Bis(ethylcyclopentadienyl)ruthenium adsorbed on a full inhibitor layer of N,N-dimethylaniline (bound by PhNMe2 → C8H10N* + ½ H2; 1.9 per nm²) on bare Ru(0001) slab (1.57 nm² surface unit cell) was studied in transition-state theory on rev-vdW-DF2//r2SCAN+rVV10 (remark: not checked against measurements; with estimated vibrations), where its Arrhenius parameter Ea of molecular desorption at 250 °C equals 0.62 eV, its log10 of the molecular desorption rate constant in s⁻¹ at 150 °C equals 10.8 and its log10 of the molecular desorption rate constant in s⁻¹ at 250 °C equals 12.3.

Within transition-state theory on r2SCAN+rVV10, MoCl5 adsorbed on a full inhibitor layer of pinacolborane (bound by HBpin + H* → BC6H12O2* + H2; 1.7 per nm²) on amorphous Si3N4 with 4.3 NH2 and 4.3 NH per nm² (1.16 nm² cell) (remark: not checked against measurements; one patch of a glass that a learned potential made; the slab has a lower form; with estimated vibrations) is found to have an Arrhenius parameter Ea of molecular desorption at 400 °C of 0.78 eV, a log10 of the prefactor of molecular desorption in s⁻¹ at 400 °C of 16.5, a log10 of the molecular desorption rate constant in s⁻¹ at 250 °C of 9.0, a log10 of the molecular desorption rate constant in s⁻¹ at 400 °C of 10.7 and a log10 of the molecular desorption rate constant in s⁻¹ at 550 °C of 11.8.

Within transition-state theory on r2SCAN+rVV10, MoCl5 adsorbed on amorphous SiO2 with 4.1 Si-CH3 per nm² (1.45 nm² cell) (remark: not checked against measurements; one patch of a glass that a learned potential made; the slab may have a lower form) is found to have an Arrhenius parameter Ea of molecular desorption at 250 °C of 0.41 eV, a log10 of the prefactor of molecular desorption in s⁻¹ at 250 °C of 16.7, a log10 of the molecular desorption rate constant in s⁻¹ at 150 °C of 11.8 and a log10 of the molecular desorption rate constant in s⁻¹ at 250 °C of 12.7.

(dimethylamino)trimethylsilane adsorbed on bare W(110) (1.13 nm² cell) was studied in transition-state theory on rev-vdW-DF2//r2SCAN+rVV10 (remark: this method missed its lab check on desorption), where its Arrhenius parameter Ea of molecular desorption at 250 °C equals 1.06 eV, its log10 of the molecular desorption rate constant in s⁻¹ at 150 °C equals 6.4, its log10 of the molecular desorption rate constant in s⁻¹ at 250 °C equals 8.8, its log10 of the molecular desorption rate constant in s⁻¹ at 350 °C equals 10.5 and its log10 of the molecular desorption rate constant in s⁻¹ at 450 °C equals 11.6.